First-principles data

* the aqueous oxidation of the Si-H bond of Si(SiH3)3-H (a cluster model of silicon) by HOCl, 3 further explicit waters, etchant at 1 mol/L, one-step oxidation: LC-ωPBE-D3(BJ)/SMD//B3LYP-D4 (remark: this method missed its lab check; only the oxidant's O transfer was searched, and its Cl transfer may be much faster) log10 of the Eyring rate per bond in s⁻¹ (25 °C, 1 mol/L of etchant) -15.9
* H<sub>2</sub>O<sub>2</sub> oxidation of the Si–H bond of the Si model cluster SiH(SiH<sub>3</sub>)<sub>2</sub>–H in water, extra explicit H2O: 4, etchant: 1 mol/L, reaction type: multistep oxidation: PBE0-D3(BJ)/SMD//B3LYP-D4 (remark: this method missed its lab check; the change with temperature is unreliable) log10 of the Eyring rate per bond in s⁻¹ (80 °C, 1 mol/L of etchant) -7.7
* OH⁻-mediated Si–N bond breaking in the Si(OH)<sub>3</sub>-NHSi(NH<sub>2</sub>)<sub>3</sub> cluster model of silicon nitride in water, with 3 extra explicit water molecules and 1 M etchant, via an associative route: LC-ωPBE-D3(BJ)/SMD//B3LYP-D4 (remark: this method missed its lab check; the change with temperature is unreliable; ωB97M-V's Si-N barriers are far below those from measured etch rates) log10 of the Eyring rate per bond in s⁻¹ (80 °C, 1 mol/L of etchant) 2.6
* aqueous cleavage of the Si-O bond of Si(OH)3-OH by water (helped by H2PO4⁻), with 3 extra explicit water molecules and 1 M etchant, via an associative route: LC-ωPBE-D3(BJ)/SMD//B3LYP-D4 (remark: this method missed its lab check; the change with temperature is unreliable) log10 of the Eyring rate per bond in s⁻¹ (80 °C, 1 mol/L of etchant) 2.8, log10 of the Eyring rate per bond in s⁻¹ (160 °C, 1 mol/L of etchant) 2.7
* NH<sub>2</sub>O⁻-driven scission of the Si–P bond of SiH<sub>2</sub>(OH)–PH<sub>2</sub>, a cluster model of P-doped silicon, in aqueous solution, with 3 extra explicit water molecules and 1 M etchant, via an associative route: r2SCAN-D4/SMD//B3LYP-D4 (remark: this method missed its lab check; the change with temperature is unreliable) log10 of the Eyring rate per bond in s⁻¹ (80 °C, 1 mol/L of etchant) 7.9
* aqueous Hf–N bond scission via acid hydrolysis with H<sub>3</sub>O⁺ in a HfF<sub>3</sub>-NHHf(OH)<sub>3</sub> cluster representing the oxidized surface of hafnium nitride, hydrolysis in 1 M etchant with 3 extra explicit solvent waters: PBE0-D3(BJ)/SMD//B3LYP-D4 (remark: this method missed its lab check; the change with temperature is unreliable; the metal has fewer neighbors than in many solids, so may react far more easily than its film; the metal may hold too few waters; ωB97M-V's barriers on metals are below measured ones; forms with a further bridge, which can be much lower, were left out) log10 of the Eyring rate per bond in s⁻¹ (80 °C, 1 mol/L of etchant) 2.5, log10 of the Eyring rate per bond in s⁻¹ (160 °C, 1 mol/L of etchant) 4.5
* the aqueous cleavage of the Si-O bond of Si(OH)3-OH by H3PO4, no further explicit waters, etchant at 1 mol/L, associative path: r2SCAN-D4/SMD//B3LYP-D4 (remark: this method missed its lab check; the change with temperature is unreliable) log10 of the Eyring rate per bond in s⁻¹ (80 °C, 1 mol/L of etchant) 3.7, log10 of the Eyring rate per bond in s⁻¹ (160 °C, 1 mol/L of etchant) 3.7
* acid hydrolysis of the Zn–Se bond in the ZnSe cluster model Zn(OH)(H<sub>2</sub>O)<sub>2</sub>-SeH by aqueous H<sub>3</sub>O⁺, hydrolysis in 1 M etchant with 3 extra explicit solvent waters: ωB97M-V/C-PCM//B3LYP-D4 (remark: this method missed its lab check; the change with temperature is unreliable; the metal has fewer neighbors than in many solids, so may react far more easily than its film; the metal may hold too few waters; ωB97M-V's barriers on metals are below measured ones) log10 of the Eyring rate per bond in s⁻¹ (80 °C, 1 mol/L of etchant) 5.3, log10 of the Eyring rate per bond in s⁻¹ (160 °C, 1 mol/L of etchant) 6.8
* Si–O bond cleavage in Si(OH)F<sub>2</sub>-OH by H2O in the aqueous phase, associative route in pure H₂O, 3 explicit waters in addition to the reactants: r2SCAN-D4/SMD//B3LYP-D4 (remark: this method missed its lab check; the change with temperature is unreliable) log10 of the Eyring rate per bond in s⁻¹ (80 °C, in pure water) 8.0, log10 of the Eyring rate per bond in s⁻¹ (160 °C, in pure water) 7.5
* the aqueous cleavage of the Si-O bond of SiF3-OSiH3 (a cluster model of SiO2) by NH3, 3 further explicit waters, etchant at 1 mol/L, associative path: LC-ωPBE-D3(BJ)/SMD//B3LYP-D4 (remark: this method missed its lab check; the change with temperature is unreliable; another of the molecules may react from a side branch more easily) log10 of the Eyring rate per bond in s⁻¹ (80 °C, 1 mol/L of etchant) 6.0
* oxidation of the Ge–Si bond in the SiGe cluster model Ge(SiH<sub>3</sub>)<sub>2</sub>(OH)-SiH<sub>3</sub> by H<sub>2</sub>SO<sub>5</sub> in aqueous solution, one-step oxidation by 1 molar preassociated etchant with 3 added explicit waters: LC-ωPBE-D3(BJ)/SMD//B3LYP-D4 (remark: this method missed its lab check; the change with temperature is unreliable; ωB97M-V's barriers for Ge and SiGe are far above those from measured etch rates) log10 of the Eyring rate per bond in s⁻¹ (80 °C, 1 mol/L of preassociated etchant) -2.6, log10 of the Eyring rate per bond in s⁻¹ (130 °C, 1 mol/L of preassociated etchant) -1.9
* the aqueous cleavage of the In-O bond of In(OH)2(H2O)-OIn(OH)2(H2O) (a cluster model of In2O3) by HF, 3 further explicit waters, etchant at 1 mol/L, a path on which the metal first binds the new group: PBE0-D3(BJ)/SMD//B3LYP-D4 (remark: this method missed its lab check; the change with temperature is unreliable; the metal has fewer neighbors than in many solids, so may react far more easily than its film; the metal may hold too few waters; ωB97M-V's barriers on metals are below measured ones; forms with a further bridge, which can be much lower, were left out) log10 of the Eyring rate per bond in s⁻¹ (80 °C, 1 mol/L of etchant) 7.1
* acid hydrolysis of the Zr–O bond in the ZrO<sub>2</sub> cluster model Zr(OH)<sub>3</sub>-OZr(OH)<sub>3</sub> by aqueous H<sub>3</sub>O⁺, hydrolysis in 1 M etchant with 2 extra explicit solvent waters: LC-ωPBE-D3(BJ)/SMD//B3LYP-D4 (remark: this method missed its lab check; the change with temperature is unreliable; the metal has fewer neighbors than in many solids, so may react far more easily than its film; the metal may hold too few waters; ωB97M-V's barriers on metals are below measured ones; forms with a further bridge, which can be much lower, were left out) log10 of the Eyring rate per bond in s⁻¹ (80 °C, 1 mol/L of etchant) 5.9, log10 of the Eyring rate per bond in s⁻¹ (160 °C, 1 mol/L of etchant) 7.2
* Si-N bond-breaking reaction in wet etching of silicon nitride (modeled as a Si(NH<sub>2</sub>)(OH)<sub>2</sub>-N(SiH<sub>3</sub>)<sub>2</sub> cluster) by aqueous OH⁻ with N(CH<sub>3</sub>)<sub>4</sub>⁺, 3 extra explicit H2O, [preassociated etchant] = 1 M, associative mechanism: PBE0-D3(BJ)/SMD//B3LYP-D4 (remark: this method missed its lab check; the change with temperature is unreliable; ωB97M-V's Si-N barriers are far below those from measured etch rates) log10 of the Eyring rate per bond in s⁻¹ (80 °C, 1 mol/L of preassociated etchant) 3.0
* aqueous cleavage of the Si-Si bond of SiF<sub>3</sub>-SiF<sub>3</sub> (a cluster model of silicon) by water, associative route in pure H₂O, 3 explicit waters in addition to the reactants: LC-ωPBE-D3(BJ)/SMD//B3LYP-D4 (remark: this method missed its lab check; the change with temperature is unreliable) log10 of the Eyring rate per bond in s⁻¹ (80 °C, in pure water) 2.3, log10 of the Eyring rate per bond in s⁻¹ (160 °C, in pure water) 4.3
* acid hydrolysis of the Ge–Si bond in the SiGe cluster model GeH(SiH<sub>3</sub>)(OH)-SiH<sub>3</sub> by aqueous H<sub>3</sub>O⁺, 3 additional explicit water molecules, 1 M etchant, direct pathway without adduct formation: r2SCAN-D4/SMD//B3LYP-D4 (remark: this method missed its lab check; the change with temperature is unreliable; a structure keeps a stray imaginary mode; probably too high, as the hydronium must stay beside the bond; ωB97M-V's barriers for Ge and SiGe are far above those from measured etch rates) log10 of the Eyring rate per bond in s⁻¹ (80 °C, 1 mol/L of etchant) -15.0, log10 of the Eyring rate per bond in s⁻¹ (160 °C, 1 mol/L of etchant) -11.5
* the aqueous cleavage of the Si-Si bond of Si(SiH3)(OH)2-SiH3 (a cluster model of silicon) by F⁻, 6 further explicit waters, etchant at 1 mol/L, associative path: PBE0-D3(BJ)/SMD//B3LYP-D4 (remark: this method missed its lab check; the change with temperature is unreliable) log10 of the Eyring rate per bond in s⁻¹ (80 °C, 1 mol/L of etchant) 5.5
* cleavage of the Si–C bond in SiF<sub>3</sub>-CH<sub>2</sub>SiH<sub>3</sub> (model cluster for SiC or SiCO) by aqueous NH<sub>2</sub>O⁻, with 3 extra explicit water molecules and 1 M etchant, via an associative route: LC-ωPBE-D3(BJ)/SMD//B3LYP-D4 (remark: this method missed its lab check; the change with temperature is unreliable) log10 of the Eyring rate per bond in s⁻¹ (80 °C, 1 mol/L of etchant) -7.2
* OH⁻-mediated Si–O bond scission in the SiO<sub>2</sub> model cluster Si(OSiH<sub>3</sub>)(OH)<sub>2</sub>-OSiH<sub>3</sub> in water, associative path, 1 extra explicit water, 1 M etchant: LC-ωPBE-D3(BJ)/SMD//B3LYP-D4 (remark: this method missed its lab check; the change with temperature is unreliable; with so few waters the barrier may be far off) log10 of the Eyring rate per bond in s⁻¹ (80 °C, 1 mol/L of etchant) 4.7
* H<sub>2</sub>O<sub>2</sub>/F⁻ oxidation of the Ge-Ge bond in GeH(OH)<sub>2</sub>-GeH<sub>3</sub>, a cluster model of germanium, in water, 3 extra explicit H2O, preassociated etchant at 1 mol/L, multistep oxidation: LC-ωPBE-D3(BJ)/SMD//B3LYP-D4 (remark: this method missed its lab check; the change with temperature is unreliable; ωB97M-V's barriers for Ge and SiGe are far above those from measured etch rates) log10 of the Eyring rate per bond in s⁻¹ (80 °C, 1 mol/L of preassociated etchant) -11.4
* H<sub>2</sub>F<sub>3</sub>⁻-mediated Si–O bond scission in the SiO<sub>2</sub> model cluster Si(OSiH<sub>3</sub>)(OH)F-OSiH<sub>3</sub> in water, with 3 extra explicit water molecules and 1 M etchant, via an associative route: ωB97M-V/C-PCM//B3LYP-D4 (remark: this method missed its lab check; the change with temperature is unreliable) log10 of the Eyring rate per bond in s⁻¹ (80 °C, 1 mol/L of etchant) 5.2
* the aqueous cleavage of the Si-O bond of Si(OH)2F-OSiH3 (a cluster model of SiO2) by H3PO4, 6 further explicit waters, etchant at 1 mol/L, associative path: LC-ωPBE-D3(BJ)/SMD//B3LYP-D4 (remark: this method missed its lab check; the change with temperature is unreliable) log10 of the Eyring rate per bond in s⁻¹ (80 °C, 1 mol/L of etchant) 1.8, log10 of the Eyring rate per bond in s⁻¹ (160 °C, 1 mol/L of etchant) 1.8
* the aqueous cleavage of the Si-C bond of Si(OH)3-CH2F (a cluster model of a low-k film, as made or after a plasma) by acid hydrolysis with H3O⁺, 3 further explicit waters, etchant at 1 mol/L, associative path: DLPNO-CCSD(T)/CBS//B3LYP-D4 plus ωB97M-V/SMD solvation (remark: this method missed its lab check; the change with temperature is unreliable; probably too high, as the hydronium must stay beside the bond) log10 of the Eyring rate per bond in s⁻¹ (80 °C, 1 mol/L of etchant) -18.4, log10 of the Eyring rate per bond in s⁻¹ (160 °C, 1 mol/L of etchant) -14.4
* the aqueous cleavage of the Ge-O bond of Ge(OH)3-OSiH3 (a cluster model of SiGe's oxide) by water, 1 further explicit water, in pure water, associative path: r2SCAN-D4/SMD//B3LYP-D4 (remark: this method missed its lab check; the change with temperature is unreliable) log10 of the Eyring rate per bond in s⁻¹ (80 °C, in pure water) 2.2, log10 of the Eyring rate per bond in s⁻¹ (160 °C, in pure water) 2.5
* oxidation of the Si–H bond in the silicon cluster model SiH(SiH<sub>3</sub>)<sub>2</sub>–H by HO<sub>2</sub>⁻ in aqueous solution, extra explicit H2O: 2, etchant: 1 mol/L, reaction type: multistep oxidation: DLPNO-CCSD(T)/CBS//B3LYP-D4 plus ωB97M-V/SMD solvation (remark: this method missed its lab check; the change with temperature is unreliable) log10 of the Eyring rate per bond in s⁻¹ (80 °C, 1 mol/L of etchant) 0.5
* splitting of the Ge-Ge bond by HF under aqueous conditions in the Ge(GeH<sub>3</sub>)(OH)<sub>2</sub>-GeH<sub>3</sub> cluster representing germanium, with 4 extra explicit water molecules and 1 M etchant, via an associative route: LC-ωPBE-D3(BJ)/SMD//B3LYP-D4 (remark: this method missed its lab check; the change with temperature is unreliable; ωB97M-V's barriers for Ge and SiGe are far above those from measured etch rates) log10 of the Eyring rate per bond in s⁻¹ (80 °C, 1 mol/L of etchant) -11.1
* the aqueous cleavage of the Si-O bond of Si(OH)F2-OSiH3 (a cluster model of SiO2) by H3PO4, no further explicit waters, etchant at 1 mol/L, associative path: DLPNO-CCSD(T)/CBS//B3LYP-D4 plus ωB97M-V/SMD solvation (remark: this method missed its lab check; the change with temperature is unreliable) log10 of the Eyring rate per bond in s⁻¹ (80 °C, 1 mol/L of etchant) 2.1, log10 of the Eyring rate per bond in s⁻¹ (160 °C, 1 mol/L of etchant) 2.4
* attack of water on silicon (modeled by the Si(SiH<sub>3</sub>)<sub>2</sub>(OH)-H cluster), aided by H<sub>3</sub>PO<sub>4</sub>(aq), with rupture of the Si–H bond, with 3 extra explicit water molecules and 1 M etchant, via an associative route: ωB97M-V/C-PCM//B3LYP-D4 (remark: this method missed its lab check; the change with temperature is unreliable) log10 of the Eyring rate per bond in s⁻¹ (80 °C, 1 mol/L of etchant) -5.6, log10 of the Eyring rate per bond in s⁻¹ (160 °C, 1 mol/L of etchant) -4.2
* aqueous cleavage of the Si-Sb bond of SiH2(OH)-SbH2 (a cluster model of antimony-doped silicon) by acid hydrolysis with H3O⁺, with 3 extra explicit water molecules and 1 M etchant, via an associative route: PBE0-D3(BJ)/SMD//B3LYP-D4 (remark: this method missed its lab check; the change with temperature is unreliable; probably too high, as the hydronium must stay beside the bond) log10 of the Eyring rate per bond in s⁻¹ (80 °C, 1 mol/L of etchant) -4.0, log10 of the Eyring rate per bond in s⁻¹ (160 °C, 1 mol/L of etchant) -2.3
* Ge–N bond breaking by OH⁻(aq) in the GeF<sub>3</sub>-NH<sub>2</sub> cluster model of an oxidized Ge nitride surface, with 3 extra explicit water molecules and 1 M etchant, via an associative route: LC-ωPBE-D3(BJ)/SMD//B3LYP-D4 (remark: this method missed its lab check; the change with temperature is unreliable) log10 of the Eyring rate per bond in s⁻¹ (80 °C, 1 mol/L of etchant) 5.0
* Sn–O bond-breaking reaction of Sn(OH)<sub>3</sub>-OSn(OH)<sub>3</sub> (SnO<sub>2</sub> cluster model) in water with NH<sub>2</sub>OH as the O-nucleophile, explicit solvation by 3 further H2O, 1 mol dm⁻³ etchant, mechanism in which the metal first coordinates the new ligand: r2SCAN-D4/SMD//B3LYP-D4 (remark: this method missed its lab check; the change with temperature is unreliable; the metal has fewer neighbors than in many solids, so may react far more easily than its film; the metal may hold too few waters; ωB97M-V's barriers on metals are below measured ones; forms with a further bridge, which can be much lower, were left out) log10 of the Eyring rate per bond in s⁻¹ (80 °C, 1 mol/L of etchant) 6.9
* Si–Ge bond oxidation by aqueous HO<sub>2</sub>⁻ in the Si(OSiH<sub>3</sub>)<sub>2</sub>(GeH<sub>3</sub>)-GeH<sub>3</sub> cluster model of native-oxide-covered SiGe, extra explicit H2O: 3, etchant: 1 mol/L, reaction type: multistep oxidation: r2SCAN-D4/SMD//B3LYP-D4 (remark: this method missed its lab check; rough, as its top isn't a saddle; ωB97M-V's barriers for Ge and SiGe are far above those from measured etch rates) log10 of the Eyring rate per bond in s⁻¹ (25 °C, 1 mol/L of etchant) 6.7